Computed values

formula	space group	system	method	cell volume per atom [Å³/atom]
Fe4TiMg	F-43m	uniaxially strained by -0.5% along [111]	DFT-LDA	11.8
tetragonal HfSrO3	-	uniaxially strained by +0.75% along [110]	DFT (PBEsol)	13.5
ordered Mg0.75Hg0.25S	P-43m	-	SCAN	23.3
PdPt7	Fm-3m	pressure: 12 GPa	PET-OMat-S (machine-learned potential)	14.8